r2SCAN gives brittle cleavage parallel to the (11$\bar{2}$0) crystallographic plane of GaN (No. 186) (WZ, layer spacing at cut 1.59 Å, both faces Ga–N terminated) a traction at a rigid opening displacement of 1.05 Å of 25.0 GPa, a traction at a rigid opening displacement of 1.4 Å of 15.3 GPa, a traction at a rigid opening displacement of 1.9 Å of 6.82 GPa, a traction at a rigid opening displacement of 2.6 Å of 2.35 GPa and a traction at a rigid opening displacement of 3.6 Å of 0.58 GPa.